DFT results

Ru_4/ML-WS$_{2}$ (ML = monolayer), lowest-energy structure found, unreacted with the surface / rev-vdW-DF2 (remark: the same calculation in r2SCAN+rVV10 missed its lab check) / average adatom–adatom binding energy per atom of the cluster, isolated-adatom reference (positive = attractive) 1.37 eV / E_(N−1) + E$_{1}$ − E$_{N}$ (adsorbed clusters and isolated adatom) 2.35 eV / energy per atom relative to the bulk metal 2.92 eV / cohesive energy per atom of the adsorbed cluster, including its bonding to the surface, vs. free atoms (positive = bound) 4.24 eV
6-atom Co cluster on TiN(111) terminated by a complete F layer at the positions of the next N layer, lowest-energy structure found, unreacted with the surface / RPBE (remark: the same calculation in r2SCAN+rVV10 missed its lab check; a larger cell may hold a lower, longer shape; rests on an intact structure that is metastable against reacting with the surface; an idealized termination) / average adatom–adatom binding energy per atom of the cluster, isolated-adatom reference (positive = attractive) 1.65 eV / E_(N−1) + E$_{1}$ − E$_{N}$ (adsorbed clusters and isolated adatom) 3.07 eV / energy per atom relative to the bulk metal 1.95 eV / cohesive energy per atom of the adsorbed cluster, including its bonding to the surface, vs. free atoms (positive = bound) 2.40 eV / energy required to break up into separate 4- and 2-atom clusters on the surface 4.52 eV / energy required to break up into separate 3- and 3-atom clusters on the surface 5.02 eV
a 2-atom Sn cluster on bare Si(100), with buckled dimers (p(2×2)), lowest form found, unreacted with the surface / HSE06+D3(BJ)//r²SCAN+rVV10 (remark: the same calculation in r2SCAN+rVV10 missed its lab check; may include a change of the surface itself; the program warned about an electronic state) / average adatom–adatom binding energy per atom of the cluster, isolated-adatom reference (positive = attractive) 0.26 eV / E_(N−1) + E$_{1}$ − E$_{N}$ (adsorbed clusters and isolated adatom) 0.52 eV
In_5 cluster on hydroxylated α-Al$_{2}$O$_{3}$(0001) with 15.3 bridging OH groups per nm², lowest-energy structure found, unreacted with the surface / rev-vdW-DF2 (remark: the same calculation in r2SCAN+rVV10 missed its lab check) / average adatom–adatom binding energy per atom of the cluster, isolated-adatom reference (positive = attractive) 0.74 eV / E_(N−1) + E$_{1}$ − E$_{N}$ (adsorbed clusters and isolated adatom) 0.81 eV / cohesive energy per atom of the adsorbed cluster, including its bonding to the surface, vs. free atoms (positive = bound) 1.62 eV / energy required to break up into separate 3- and 2-atom clusters on the surface 1.63 eV